(10-16)[1-210] symmetrical tilt boundary in hexagonal close-packed titanium by LDA + Landauer transport (remark: the same calculation in r2SCAN missed its lab check; its magnetic state is unsure) => AR 2.16 fΩ m², average reflection probability R 60.7 %, Landauer conductance per unit area 0.2813 ×10¹⁵ S/m²
Si-terminated fluorite CoSi2(111) / 7 atomic planes of N-terminated rock-salt TaN(111) / Si-terminated fluorite CoSi2(111) junction, bottom-up layer order, 9:13:9 surface meshes in the common cell, largest strain 0.4%, in-plane misorientation of close-packed rows 14° between layers 1 and 2 and 14° between layers 2 and 3, crystal axes of the two leads aligned by r2SCAN + Landauer transport (remark: this method missed its lab check on sharp joins of pure metals; an idealized interface; a form of nearly equal energy has another resistance; sensitive to the Fermi level; a layer is distorted or partly rebuilt; tunneling, so only an order of magnitude) => AR 205 fΩ m², average reflection probability R 99.4 %, Landauer conductance per unit area 0.004857 ×10¹⁵ S/m²
the fcc Cu(111) / L12 Ni3Si(111) junction, listed from the bottom up, matched at 4:1 surface cells, strained by up to 1.6%, close-packed rows parallel by r2SCAN + Landauer transport (remark: this method missed its lab check on sharp joins of pure metals; an idealized interface; it has moments that may be an artifact) => AR 7.41 fΩ m², electron reflection coefficient R (mean), bottom Cu side incidence 90.5 %, mean electron reflection probability for incidence from the upper Ni₃Si 66.6 %, Landauer conductance per unit area 0.1060 ×10¹⁵ S/m²
bcc Mo(110) / Ca-terminated CrB-type CaSi(010) junction, from bottom to top, interface supercell of 15:6 surface cells, strain no more than 0.5%, close-packed rows 19° off those of the crystal before by LAK + Landauer transport (remark: the same calculation in r2SCAN missed its lab check on sharp joins of pure metals; an idealized interface; a layer is distorted or partly rebuilt; may not be converged; sensitive to the cell, as the crystal has few channels; a lower structure may exist) => AR 19.2 fΩ m², mean electron reflection probability for incidence from the upper CaSi 69.8 %, Landauer conductance per unit area 0.04310 ×10¹⁵ S/m²
TaN (32-52) twin boundary (WC type) by LAK + Landauer transport (remark: the same calculation in r2SCAN missed its lab check on pure metals' clean boundaries; sensitive to the cell, as the crystal has few channels) => AR 39.3 fΩ m², average reflection probability R 52.1 %, Landauer conductance per unit area 0.01326 ×10¹⁵ S/m²